Simulation summary

According to SevenNet-l3i5 (machine-learned potential), Zr3Ge3N8 (C2) (+0.5% biaxial strain in the (100) plane) has an energy relative to the unstrained cell of 0.336 meV/atom and a mean in-plane stress, positive in tension of 0.827 GPa.